Simulation summary

When AlAgLa$_2$ [P4/mmm, tetragonal] (pressure: 6 GPa) is calculated with PBEsol, the mean atomic volume is 23.8 Å³ per atom. We ran SevenNet-0 (machine-learned potential) on NaLaHf2O6 [I-42m] (+1% biaxial strain in the (110) plane) and found that its mean atomic volume is 13.7 Å³ per atom. When Ni$_2$PdPt$_3$Fe$_2$ [Pmm2, orthorhombic] (-0.8% [001] uniaxial strain) is calculated with MACE-MPA-0 (machine-learned potential), the mean atomic volume is 13.8 Å³ per atom. We ran PBEsol on silver tetrachloroaluminate (AgAlCl$_4$) [P$\bar{4}$2c, tetragonal] and found that its mean atomic volume is 28.8 Å³ per atom. When La4Mn3FeSi4 [Pmm2] is calculated with PBEsol, the mean atomic volume is 19.7 Å³ per atom. We ran MACE-MPA-0 (machine-learned potential) on NbTaO$_5$ [Pm, monoclinic] (under biaxial strain of -1.5% in the (001) plane) and found that its mean atomic volume is 14.1 Å³ per atom. When AlIn$_5$P$_6$ [Pm, monoclinic] (under biaxial strain of +2% in the (001) plane) is calculated with PET-MAD-S 1.6+D3(BJ) (machine-learned potential), the mean atomic volume is 25.1 Å³ per atom. When Sn2GeSiO8 [Cmmm] (+2.4% uniaxial strain along [001]) is calculated with PBEsol, the mean atomic volume is 10.4 Å³ per atom.